CdSnO2 (cadmium tin oxide) (P4mm)
functional: DFT (LDA)
calculated band gap: 0.4 eV

CdSb2 (cadmium antimonide) (P21/m)
functional: DFT-PBEsol
calculated band gap: 0.0 eV

GaInPSb (P3m1), +2% equibiaxial strain in (0001), other strain components zero
functional: DFT-PBE
calculated band gap: 0.0 eV

NaLiTa2O4 (sodium lithium tantalum oxide) (P-3m1), ε_biax = +0.8% in the (0001) plane
functional: HSE06@PBE
calculated band gap: 2.2 eV